compound & system & method & remark & result \\
\hline
hydroxylated monoclinic HfO₂(1̄11) surface (2.3 terminal OH/nm², 2.3 bridging OH/nm²) & C atom (bonded to H and 2 C; one of 4 alike) of intact adsorbed benzotriazole, coverage 0.76 per nm² & r2SCAN on r2SCAN+rVV10 geometries & - & Bader charge of C (ground state) 0.09 e; Bader charge of C (with the core hole, counting its charge) -1.23 e; adsorbate's gain of Bader electrons with the core hole (which overstates the charge transfer) 0.10; range of the initial-state C 1s shifts over the like atoms (highest less lowest) 0.21 eV \\
adsorbed WO₃ on W(110) & - & RPBE//rev-vdW-DF2 & the same calculation in rev-vdW-DF2 missed its lab check on binding energies & harmonic free energy of adsorption at 10 Pa (200 °C) -3.49 eV; harmonic free energy of adsorption at 10 Pa (300 °C) -3.22 eV; harmonic free energy of adsorption at 10 Pa (400 °C) -2.95 eV \\
otherwise H-covered Si(001)-2×1 & band of the antisymmetric Ge-H stretch of GeH3 bonded to Si (mixed with the antisymmetric Ge-H stretch of GeH3 bonded to Ge; 2 modes per cell) at the reacting site after the step Ge2H6(g) → GeH3* + GeH3* (at neighbouring atoms of two dimers in one row (bare Si and bare Ge)), 2.4 nm² cell & DFT-PBEsol & the product may have lower forms & mean length of the stretching bonds 1.537 Å \\
amorphous-phase InGaZnO₄ & Zn atom (with a share of the trapped electrons; neighbours O at 1.94, 2.02 and 2.11 Å; nearest metal Ga at 2.58 Å; 1.56 Å from the defect) at an O vacancy holding one H (charge -1; as H on metal; the missing O was bonded to 1 In and 2 Ga; nearest metals Ga at 1.5 Å, Zn at 1.6 Å, Zn at 2.3 Å, Ga at 2.5 Å and Ga at 3.0 Å) & DFT-r2SCAN & not checked against measurements; a learned potential made the glass; metals trap two of the electrons, and in HSE06 such forms are almost never as stable as charge +1; without the cell's charged background, about 0.2 eV higher per unit of positive charge; with the core hole its sign may differ & initial-state Zn 1s binding-energy shift (relative to its element's mean in the defect-free film) 0.49 eV; initial-state Zn 1s binding-energy shift (relative to the same atom without the defect) 0.65 eV \\
OH-terminated α-cristobalite SiO₂(101) bearing 4.9 single Si–OH groups per square nanometer & Hf atom (in CH3Cl2HfO; bonded to O and 2 Cl, and to 2 O of the surface) of the adsorbed product of the step O-HfCl3* + MeOH → O-HfCl2(OMe)* + HCl (earlier: HfCl4 binds at O-H and loses Cl as HCl), coverage 0.61 per nm² & HSE06 ΔSCF on r2SCAN+rVV10 geometries & its lab check passed, but had no case like this; its calibration, in a metal, may not carry over; the product may have lower forms; less sure for a transition metal in a compound & core-level Hf 4f7/2 binding energy (from the vacuum level of the adsorbate-free surface, calibrated to one measured line) 22.84 eV \\
the reactant complex of the gas-phase oxidative addition MoCp(CO)(NO) + H2O → MoHCp(OH)(CO)(NO) & singlet & ωB97X-D3(BJ) & - & total Hirshfeld charge on the first reactant's atoms -0.21 e \\
Ru(0001), with a quarter layer of O in hcp hollows (2×2) & surface O atom (bonded to 3 Ru, and to Ga of the adsorbate; level with the adsorbate-free surface's top heavy atom) beside intact adsorbed GaMe3, coverage 0.99 per nm² & r2SCAN ΔSCF on r2SCAN+rVV10 geometries & its lab check passed, but had no case like this; at best metastable, as a reacted form is lower & core-level O 1s binding energy (from the Fermi level, calibrated to one measured line) 530.39 eV \\
SiF₃I(ads) → SiF₃(ads) + I(ads) on hexagonal MoSi₂(101̄1) (Si termination) & - & harmonic transition-state theory on r2SCAN+rVV10//rev-vdW-DF2 & the same calculation in rev-vdW-DF2 missed its lab check on barriers & log10 of the forward rate constant in s⁻¹ (200 °C) 7.8; log10 of the forward rate constant in s⁻¹ (300 °C) 8.5; log10 of the forward rate constant in s⁻¹ (400 °C) 9.1; log10 of the reaction probability per collision from the gas (300 °C) -4.7 \\
dissociation AlF* → Al* + F* on Al/Co-terminated CoAl(110) & - & r2SCAN+rVV10//rev-vdW-DF2 & this method puts whole depositions too far uphill; the slab's lower magnetic state isn't used & reaction energy (each species adsorbed separately) 1.38 eV \\